DFT results

Within HISS, an O vacancy with added F near the interface of amorphous Al2O3 on β-Ga2O3(-201) (1.1 Å into the β-Ga2O3 from interface 1) (remark: one site in one model; not checked against measurements) is found to have a dissociation energy for release of a free F atom, defect charge q = +1 in both initial and final states of 6.40 eV, a binding energy (positive if bound) relative to a free F atom (Fermi level at the VBM of β-Ga2O3) of 2.86 eV, a binding energy (positive if bound) relative to a free F atom (Fermi level at mid-gap of β-Ga2O3) of 5.54 eV and a binding energy (positive if bound) relative to a free F atom (Fermi level at the CBM of β-Ga2O3) of 3.75 eV.

a vacuum-separated ZrO2 (100) slab containing 2 cation planes and constructed from the antipolar orthorhombic structure (space group Pbca) (indices in the a, b, c = 10.1, 5.3, 5.1 Å setting, adsorbate-free) was studied in r2SCAN+rVV10 (remark: not checked against measurements), where its ⟨M–O⟩ bond length of 2-coordinated surface O atoms equals 1.97 Å, its average Bader charge of 2-fold coordinated surface O equals -1.21 e, its ⟨M–O⟩ bond length of 4-coordinated surface O atoms equals 2.20 Å and its average Bader charge of 4-fold coordinated surface O equals -1.35 e.

Within rev-vdW-DF2, the band of the Si-F stretch of F bonded to Si (mixed with the motion of the slab's own bonds; 4 modes per cell) on amorphous SiO2 with 4.1 F per nm² (1.5 nm² cell) (remark: one small patch, and a learned potential made the glass) is found to have a bond length averaged over the stretching bonds of 1.586 Å.

cluster of 6 Al atoms on Pt(111) (putative global minimum, unreacted with the surface) was studied in GGA-PBEsol (remark: the same calculation in r2SCAN+rVV10 missed its lab check; rests on an intact structure that is metastable against reacting with the surface), where its cluster binding energy per atom vs. separated adatoms on the surface (positive = bound) equals -0.14 eV, its energy to remove one atom from the cluster as an isolated adatom equals -0.26 eV, its energy per atom relative to the bulk metal equals -1.23 eV, its binding energy per atom relative to free atoms (positive = bound) equals 5.04 eV and its binding energy relative to separate adsorbed clusters of 3 and 3 atoms (positive if bound) equals -0.44 eV.